Computed values

Within PET-OMAD-S (machine-learned potential), P-site Ge (GeP) in rhombohedral Al2 N1 P1 (R3m, No. 160) (1 out of 7) is found to have a ΔE_sub of 1.87 eV. Within MACE-MPA-0+D3(BJ) (machine-learned potential), B-site Si (SiB) in orthorhombic Al1 As3 B1 Ga1 (C2221, No. 20) (1 out of 4) is found to have a ΔE_sub of -0.68 eV.